## rhombohedral AuCuLi₄Sb₂(112̄0) slab (R3m, No. 160), t_film = 9.0 Å
LDA results
ionization energy: 3.43 eV

## orthorhombic GeNi(100) slab, t_film = 8.1 Å
PBEsol results
work function: 4.68 eV

## InGaO3 (R-3), (10-11) surface, 8.6 Å film
PBE+D3(BJ) results
surface energy: 1.85 J/m²

## orthorhombic S₄SnZr (Imma, No. 74)
HSE06@PBE results
computed band gap: 1.16 eV

## rock-salt MgS, neutral S vacancy, 54-atom host supercell, Mg-rich regime
r2SCAN results
formation energy: 1.45 eV

## orthorhombic Mo₂W(001) slab (Fmmm, No. 69), t_film = 20.2 Å
PBE results
surface energy: 2.87 J/m²

## monoclinic Al₂CS (Cm, No. 8), neutral Al vacancy (3-fold site), (112̄0) biaxial strain ε = -1.6% (indexed on the ordered crystal's axes), 32 atoms per cell
PBE+D3(BJ) results
remark: doubtful: the moment doesn't fit the electron count, so bands are partly filled on this k-mesh
computed widest gap near the Fermi level: 0.710 eV
computed gap between filled and empty levels: 0.000 eV

## cubic FeSbV (F4̄3m, No. 216)
PBE results
computed widest gap near the Fermi level: 0.350 eV
computed gap between filled and empty levels: 0.350 eV